Calculated properties

bare Mo(110) surface, band of the W-F stretch of F bonded to W (one mode per cell) at the reacting site after the step WF4* → WF3* + F* (earlier: WF6 dissociates at its bond to F, then the fragment gives F to the face), 1.1 nm² cell; DFT (PBEsol) (remark: such values missed their lab check in r2SCAN+rVV10; the product may have lower forms); ν̃_harm: 618 cm-1
hydroxylated (101) face of α-cristobalite SiO2 with 4.9 OH nm⁻² present as single silanols, gain peak (mostly the antisymmetric deformation of CH3 bonded to O) in the infrared difference spectrum (after less before, reacting groups only, field normal to the surface, 20 cm-1 line width) of the step O-H* + Si(nPr)(OMe)3 → O-Si(OMe)3* + C3H8, 1.6 nm² cell; r²SCAN+rVV10 (remark: such values missed their lab check in r2SCAN+rVV10; the product may have lower forms); ν̃_harm: 1483 cm-1
bare Ru(0001), band of the antisymmetric Ru-C stretch of CH bonded to two C and Ru (mixed with the skeletal bend at CH bonded to two C and Ru; 2 modes per cell) at the reacting site after the step RuCp2 → C10H9Ru* + H* (RuCp2 dissociates at a C-H bond of a ring), 1.0 nm² cell; DFT (PBEsol) (remark: such values missed their lab check in r2SCAN+rVV10; the product may have lower forms); intensity-weighted harmonic frequency ΣI_iω_i/ΣI_i: 412 cm-1
GaN(10-10) passivated with one NH2 group on every outermost Ga and one H atom on every outermost N, band of the Ga-N stretch of NH bonded to Ga and Hf (mixed with the Ga-N stretch of NH2 bonded to Ga and Hf; one mode per cell) at the reacting site after the step N-H* + HfCl4 → N-HfCl3* + HCl, 1.0 nm² cell; r²SCAN+rVV10 (remark: the product may have lower forms); ν̃_harm: 506 cm-1; harmonic freq. (deuterated, H → D): 479 cm-1
hydroxylated (-111) surface of monoclinic HfO2 with 2.3 terminal OH/nm² and 2.3 bridging OH/nm², band of the Hf-O stretch of OH bonded to two Hf (mixed with the bend of OH bonded to two Hf; 2 modes per cell) at the reacting site after the step O-H* + TaCl5 → O-TaCl4* + HCl, 1.3 nm² cell; r²SCAN+rVV10 (remark: such values missed their lab check in r2SCAN+rVV10; the product may have lower forms; less sure, as it couples to atoms that were held); intensity-weighted harmonic frequency ΣI_iω_i/ΣI_i: 512 cm-1
β-Si3N4, (Si_N + Mg_Si) complex, charge -1, C1 symmetry, local vibrational mode: the highest of 6, mostly of atoms other than the defect's Mg; HSE06 at r²SCAN's lattice (remark: the structure may be metastable in r2SCAN); ν_harm: 1269 cm-1
bare Ir(111) surface, gain peak (mostly the umbrella of CH3 bonded to Si) in the infrared difference spectrum (after less before, reacting groups only, field normal to the surface, 20 cm-1 line width) of the step SiMe3* → SiMe2* + Me* (earlier: SiMe3(NMe2) dissociates at its bond to NMe2), 1.0 nm² cell; r²SCAN+rVV10 (remark: such values missed their lab check in r2SCAN+rVV10; the product may have lower forms); ν̃_harm: 1244 cm-1
MgO (space group Fm-3m), Ga on Mg's site next to interstitial H, charge 0, C3v symmetry, local vibrational mode: the highest of 2, mainly a stretch of Ga-H; RPBE at r²SCAN's lattice; ν_harm: 2211 cm-1
CuAu-I ordered InGaAs2 (space group P-4m2), Be on Ga's site next to a vacancy of As, In and Ga in alternate (001) planes (the real alloy is mostly random), charge +2, Cs symmetry, local vibrational mode: the 2nd highest of 3; PBEsol at r²SCAN's lattice; vibrational wavenumber in the harmonic approximation using a cell with 64 sites and a single k point: 524 cm-1
monoclinic ZrO2, (N_O + Ca_Zr) complex, charge +3, at a 3-fold site of O, C1 symmetry, local vibrational mode: the 2nd highest of 3, mainly a stretch of O-N; PBEsol at r²SCAN's lattice (remark: its lab check passed, but had no case like this; the structure may be metastable in r2SCAN); ν_harm: 1162 cm-1
2H-WS2 (space group P63/mmc, no. 194), (Mo_W + C_S) complex, 2H polytype, at the measured lattice, charge 0, Cs symmetry, local vibrational mode: the highest of 5; DFT (PBEsol); ν_harm: 658 cm-1
otherwise hydrogen-saturated 2×1 silicon (001) surface, band of the antisymmetric Ge-H stretch of GeH2 bonded to Ge and Si (one mode per cell) at the reacting site after the step Ge2H6(g) → Ge2H5* + H* (at the two atoms of one dimer (bare Si and bare Si)), 2.4 nm² cell; r²SCAN+rVV10 (remark: the product may have lower forms); ν̃_harm: 2111 cm-1; band position with Morse anharmonic correction: 2032 cm-1; harmonic freq. (deuterated, H → D): 1504 cm-1
Ge(100)-(2×1), with one SH and one H on each dimer, and every SH on the same side of the row, band of the antisymmetric C-H stretch of CH3 bonded to Si (6 modes per cell) at the reacting site after the step S-H* + SiMe3(NMe2) → S-SiMe3* + HNMe2, 1.3 nm² cell; r²SCAN+rVV10 (remark: the product may have lower forms); intensity-weighted harmonic frequency ΣI_iω_i/ΣI_i: 3105 cm-1; band position with Morse anharmonic correction: 2978 cm-1; harmonic freq. (deuterated, H → D): 2296 cm-1
cubic Y2O3 (space group Ia-3), Al on Y's site next to Si on Y's site, charge +1, C1 symmetry, local vibrational mode: the highest of 5, mainly a stretch of O-Si; DFT (r2SCAN) (remark: its lab check passed, but had no case like this); ν_harm: 831 cm-1; harmonic vibrational frequency with silicon-30 substituted for the defect's silicon-28 atom: 819 cm-1; harmonic vibrational frequency with ¹⁸O substituted for ¹⁶O at an O site 1.66 Å from the defect Si atom: 812 cm-1
bare Rh(111) surface, band of the antisymmetric deformation of CH3 bonded to N (the higher in wavenumber of 2 such; 2 modes per cell) at the reacting site before the step NMe2* + H* → HNMe2 (earlier: HNMe2 dissociates at a bond to H), 1.0 nm² cell; r²SCAN+rVV10 (remark: such values missed their lab check in r2SCAN+rVV10); intensity-weighted harmonic frequency ΣI_iω_i/ΣI_i: 1468 cm-1; harmonic freq. (deuterated, H → D): 1111 cm-1
wurtzite AlN (space group P63mc), Hf on Al's site next to interstitial H, charge 0, Cs symmetry, local vibrational mode: the 2nd highest of 3; HSE06 at r²SCAN's lattice; ν_harm: 1471 cm-1
amorphous InGaZnO4 with 6.9 OH per nm², band of the bend of OH bonded to Ga and In (mixed with the antisymmetric deformation of SiH3 bonded to O; umbrella of SiH3 bonded to O; the higher in wavenumber of 2 such; one mode per cell) at the reacting site after the step O-H* + SiH3(NiPr2) → O-SiH3* + HNiPr2, 1.2 nm² cell; rev-vdW-DF2 (remark: such values missed their lab check in r2SCAN+rVV10; one small patch, and a learned potential made the glass; the product may have lower forms); ν̃_harm: 977 cm-1
rhombohedral perovskite LaAlO3, (V_Al + N_O) complex, charge +1, C1 symmetry, local vibrational mode: the 2nd highest of 2, an asymmetric O-N-O stretch; HSE06 at r²SCAN's lattice (remark: its lab check passed, but had no case like this); ν_harm: 979 cm-1
4H-SiC, (Cl_C + B_C) complex, 4H polytype, charge -2, C1 symmetry, local vibrational mode: the only one, mainly a stretch of Si-B; RPBE at r²SCAN's lattice (remark: may lie within the host's longitudinal optical band); ν_harm: 961 cm-1
Si0.5Ge0.5(100), with OH on each dimer's Si and H on its Ge, on alternate sides of the row, loss peak (mostly the O-H stretch of OH bonded to Si) in the infrared difference spectrum (after less before, reacting groups only, field normal to the surface, 20 cm-1 line width) of the step O-H* + SiMe3(NMe2) → O-SiMe3* + HNMe2, 1.2 nm² cell; r²SCAN+rVV10 (remark: one random arrangement of the alloy; the product may have lower forms); ν̃_harm: 3801 cm-1
InP(110) (bare), band of the symmetric C-H stretch of CH3 bonded to N (one mode per cell) at the reacting site after the step SiMe3(NMe2) → SiMe3* + NMe2*, 1.5 nm² cell; DFT (PBEsol) (remark: the product may have lower forms); ν̃_harm: 2813 cm-1
ordered Hf0.5Zr0.5O2 (space group Pc, no. 7), (C_O + C_O) complex, polar orthorhombic phase, Hf and Zr in alternate (001) planes, charge +4, at a 4-fold site of O, C1 symmetry, local vibrational mode: the 2nd highest of 4; RPBE at r²SCAN's lattice (remark: its lab check passed, but had no case like this; the structure may be metastable in r2SCAN); ν_harm: 1075 cm-1